DFT results

At the HSE level, Ca2Ni3P4 (P-4m2) shows a calculated VBM–CBM gap of 0.00 eV.
At the GGA-PBEsol level, Cs2KWF6 (Fm-3m) shows a softest optical mode frequency at q = 0 (negative if unstable) of -45.84 cm^-1.
According to PET-OMat-S (machine-learned potential), Co4Ga3Ge (P4/mmm) (remark: without LO-TO splitting) has a highest Γ-point phonon frequency of 233 cm^-1.
According to GGA-PBEsol, ZnCN2 (R-3m) ((11-20) biaxial strain, ε = -0.8%) has a c-axis length of 13.88 angstrom, a mass density of 4.209 g/cc, a nearest-neighbor distance averaged over all atoms of 1.458 angstrom, a shortest C nearest-neighbour distance of 1.232 angstrom, a d_max from C to its first coordination shell of 1.232 angstrom and a strain along the (11-20) plane normal of 0.835 %.
According to HSE, C15 TaV2 (Fd-3m) (uniaxial [110] strain of -3%) has a calculated VBM–CBM gap of 0.00 eV. Experiment gives unstrained TaV2 (C-15, Fd-3m) a band gap of 0 eV (a metal, no gap).
According to r²SCAN, In6NP4As (R3) ((0001) biaxial strain, ε = +1%) (remark: without LO-TO splitting) has a highest Γ-point phonon frequency of 446 cm^-1.
According to r²SCAN, ScNi4Cu (F-43m) has a heat of formation of -0.28 eV atom⁻¹.
At the r²SCAN level, CuAl4Si (I41/amd) shows a mean atomic volume of 16.8 Å^3/atom.